Simulation summary

| formula | space group | case | method | remark | work function [eV] |
|---|---|---|---|---|---|
| Ag3SF2 | #71 | (010) facet, 9.8 Å thick layer | optB88-vdW | - | 5.56 |
| Zr3PtNi2Zn3 | #189 | (10-10) facet, 12.0 Å thick layer | r2SCAN+rVV10 | - | 3.90 |
| Ag2V2TiS6 | #12 | (110) facet, 9.5 Å thick layer | GGA-PBEsol | - | 5.28 |
| LaYGeSe | #160 | (11-20) facet, 8.4 Å thick layer | WC | doubtful | 3.41 |
| SrLa2P | #160 | (11-20) facet, 8.1 Å thick layer | GGA-PBEsol | - | 2.65 |
| CaRhSn2 | #63 | (001) facet, 7.5 Å thick layer | SCAN+rVV10 | doubtful | 4.06 |
| Pt5Sn | #12 | (100) facet, 12.5 Å thick layer | HSE | - | 4.98 |
| NiAs-type aluminium phosphide | - | (11-20) facet, 8.9 Å thick layer | GGA-PBEsol | - | 5.34 |
| Hf2TaS3Te3 | - | Bi substituting for Te (site 2 of 3) in a sheet, 1 in 9 | r2SCAN+D3(BJ) | doubtful | 4.59 |
| Y3Ir2AgIn3 | #189 | (10-10) facet, 6.6 Å thick layer | GGA-PBEsol | - | 3.28 |
| V7Rh | #139 | (100) facet, 10.4 Å thick layer | HSE | - | 4.76 |
| SrTl3 | #221 | (111) facet, 11.3 Å thick layer | GGA-PBEsol | doubtful: the cells may differ in a second way, such as a distortion that only some of them made, so their differences needn't come from the stated change | 3.33 |
| BaZnBiSb | #139 | (100) facet, 9.1 Å thick layer | GGA-PBEsol | - | 3.62 |
| thorium mononitride | - | (001) surface slab, ~13 Å thick, outermost Th replaced by Ti | GGA-PBEsol | - | 3.60 |
| Hf2AlSi2 | #71 | (100) facet, 9.6 Å thick layer | GGA-PBEsol | - | 4.41 |
| Mg2YIn3 | Cmmm | (100) surface, 4.5 Å film | HSE | - | 3.55 |